First-principles data

[r²SCAN] LaMg3 [P6_3/mmc]: bandwidth of hyperbolic dispersion = 0.00 eV, average imaginary part of the interband relative permittivity (800–2500 nm) = 38